Simulation summary

r2SCAN+rVV10 run on HfO2, tetragonal, S.G. P42/nmc, 6.25% of cation sites occupied by C, zero stress, one Hf30C2O64 special quasirandom structure (SQS) (remark: not checked against measurements; the tetragonal cell is distorted, and is tetragonal only on average; the cell is held, and may deform if free) finished: mean optical permittivity = 4.61
r2SCAN+rVV10 run on tetragonal (P42/nmc) phase of Hf0.75Zr0.25O2 doped with Ga on 6.25% of cation sites, with 1.56% of the O sites vacant for charge compensation, zero stress, one Hf23Zr7Ga2O63 special quasirandom structure (SQS) (remark: not checked against measurements; the tetragonal cell is distorted, and is tetragonal only on average; the cell is held, and may deform if free) finished: mean optical permittivity = 4.76
HSE06 run on tetragonal (P42/nmc) phase of ZrO2 doped with Sr on 3.12% of cation sites, with 1.56% of the O sites vacant for charge compensation, zero stress, one Zr31SrO63 special quasirandom structure (SQS) (remark: not checked against measurements) finished: mean optical permittivity = 4.67
LDA run on tetragonal (P42/nmc) ZrO2 with Sn on 3.12% of the cation sites and uncompensated vacancies on 3.12% of the O sites, stress-free, one quasi-random Zr31SnO62 cell (remark: not checked against measurements) finished: mean optical permittivity = 5.98
r²SCAN run on cerium-doped HfO2 in the polar Pca2_1 phase, Ce on 3.12% of cation sites, zero stress, one Hf31CeO64 special quasirandom structure (SQS) (remark: not checked against measurements) finished: mean optical permittivity = 4.78
HSE06 run on tetragonal P42/nmc phase of ZrO2 with Sn on 3.12% of the cation sublattice and charge-uncompensated vacancies on 1.56% of the O sublattice, zero stress, one Zr31SnO63 special quasirandom structure (SQS) (remark: not checked against measurements) finished: mean optical permittivity = 4.81
HSE06 run on polar o-Hf0.5Zr0.5O2 with 12.5% of the cations replaced by Ga and 3.12% of the O sites left vacant as compensation, zero stress, one Hf14Zr14Ga4O62 special quasirandom structure (SQS) (remark: not checked against measurements; the polar phase is strongly distorted) finished: mean optical permittivity = 4.40
r2SCAN+rVV10 run on polar o-Hf0.5Zr0.5O2 with 18.8% of the cations replaced by Eu and 4.69% of the O sites left vacant as compensation, zero stress, one Hf13Zr13Eu6O61 special quasirandom structure (SQS) (remark: not checked against measurements; the polar phase is strongly distorted; a more distorted form of the stress-free polar phase is lower) finished: mean optical permittivity = 4.71
r²SCAN run on Ca-doped t-ZrO2 (P42/nmc) with 3.12% cation substitution, 1.56% charge-compensating and 1.56% uncompensated O vacancies per O site, zero stress, one Zr31CaO62 special quasirandom structure (SQS) (remark: not checked against measurements) finished: mean optical permittivity = 5.23
r²SCAN run on P42/nmc Hf0.5Zr0.5O2 containing 6.25 cation% W and compensating cation vacancies on 3.12% of the cation sites, zero stress, one Zr15Hf14W2O64 special quasirandom structure (SQS) (remark: not checked against measurements; the tetragonal cell is distorted, and is tetragonal only on average) finished: mean optical permittivity = 4.90
r2SCAN+rVV10 run on tetragonal (P42/nmc) phase of Hf0.5Zr0.5O2 doped with Lu on 6.25% of cation sites, with 1.56% of the O sites vacant for charge compensation, on a (111) polar-phase template at -2% epitaxial strain, in its own energetically favored orientation, one Hf15Zr15Lu2O63 quasirandom configuration (remark: not checked against measurements; the tetragonal cell is distorted, and is tetragonal only on average) finished: mean optical permittivity = 4.84
LDA run on monoclinic P21/c HfO2 with Ce replacing 12.5% of the cations, the Ce filling neighbouring cation planes one after another, normal to the polar phase's c axis, Hf28Ce4O64 cell at its equilibrium lattice parameters (remark: not checked against measurements) finished: mean optical permittivity = 5.31
PBEsol run on polar orthorhombic (Pca21) HfO2 with Nd on 6.25% of the cation sites and compensating vacancies on 1.56% of the O sites, stress-free, one quasi-random Hf30Nd2O63 cell (remark: not checked against measurements) finished: mean optical permittivity = 5.10
PBEsol run on HfO2, tetragonal, S.G. P42/nmc, 9.38% of cation sites occupied by Ti, zero stress, one Hf29Ti3O64 special quasirandom structure (SQS) (remark: not checked against measurements; the tetragonal cell is distorted, and is tetragonal only on average; the cell is held, and may deform if free) finished: mean optical permittivity = 5.28
r2SCAN+rVV10 run on Te-doped m-ZrO2 (P21/c), 3.12 cat% Te, zero stress, one Zr31TeO64 special quasirandom structure (SQS) (remark: not checked against measurements) finished: mean optical permittivity = 4.95
r2SCAN+rVV10 run on monoclinic (P21/c) Hf0.5Zr0.5O2 with Ce on 6.25% of the cation sites, stress-free, one quasi-random Hf15Zr15Ce2O64 cell (remark: not checked against measurements) finished: mean optical permittivity = 4.86
r2SCAN+rVV10 run on polar o-ZrO2 co-doped on the cation sublattice with Sr (3.12%) and W (3.12%), zero stress, one Zr30SrWO64 special quasirandom structure (SQS) (remark: not checked against measurements) finished: mean optical permittivity = 5.08
LDA run on tetragonal P42/nmc phase of ZrO2 with La (6.25% of cation sites) and Al (6.25% of cation sites), charge-balanced by vacancies on 3.12% of the O sublattice, zero stress, one Zr28La2Al2O62 special quasirandom structure (SQS) (remark: not checked against measurements; the tetragonal cell is distorted, and is tetragonal only on average) finished: mean optical permittivity = 5.36
LDA run on polar orthorhombic (Pca21) ZrO2 with 12.5% Ge on the cation sites, the dopants clustered on neighbouring sites, Zr28Ge4O64 cell at its equilibrium lattice parameters (remark: not checked against measurements) finished: mean optical permittivity = 5.40
LDA run on polar o-ZrO2 co-doped on the cation sublattice with Sc (6.25%) and Ta (6.25%), zero stress, one Zr28Sc2Ta2O64 special quasirandom structure (SQS) (remark: not checked against measurements) finished: mean optical permittivity = 5.53
r²SCAN run on tetragonal (P42/nmc) phase of HfO2 doped with Al on 6.25% of cation sites, with 1.56% of the O sites vacant for charge compensation, on a (001) polar-phase template at 0% epitaxial strain, in its own energetically favored orientation, one Hf30Al2O63 quasirandom configuration (remark: not checked against measurements; the tetragonal cell is distorted, and is tetragonal only on average) finished: mean optical permittivity = 4.59
r²SCAN run on undoped tetragonal Hf0.25Zr0.75O2 (P42/nmc) with charge-uncompensated vacancies on 4.69% of O sites, zero stress, one Zr24Hf8O61 special quasirandom structure (SQS) (remark: not checked against measurements) finished: mean optical permittivity = 5.74
r²SCAN run on tetragonal (P42/nmc) ZrO2 with Y on 12.5% of the cation sites and compensating vacancies on 3.12% of the O sites, with the dopants filling adjacent cation planes in turn, normal to the polar phase's a axis, stress-free, Zr28Y4O62 cell (remark: the tetragonal cell is distorted, and is tetragonal only on average) finished: mean optical permittivity = 4.89
PBEsol run on monoclinic (P21/c) ZrO2 with La on 6.25% of the cation sites, Ge on 3.12% of the cation sites and compensating vacancies on 1.56% of the O sites, stress-free, one quasi-random Zr29La2GeO63 cell (remark: not checked against measurements) finished: mean optical permittivity = 5.21